Computed values

Calculations on AlScSrTeSe3 [Aem2] with HISS yield a theoretical minimum direct band gap of 3.397 eV. With r2SCAN0, we obtain for AuScTe2 [R-3m] a theoretical minimum direct band gap of 2.499 eV.